low-density amorphous InGaZnO4 (4.75 g/cm³), O atom (bonded to 1 In and 2 Ga; 2.81 Å from the defect) at interstitial H (charge +1; as a hydroxyl; nearest metals Zn at 2.6 Å, In at 2.6 Å, In at 2.7 Å, Ga at 3.3 Å and Ga at 3.6 Å); HSE06 on r2SCAN geometries (remark: such values missed their lab check; a learned potential made the glass; includes a lasting rearrangement of the glass); ¹⁷O quadrupole coupling C_Q (eQV_zz/h) 5.16 MHz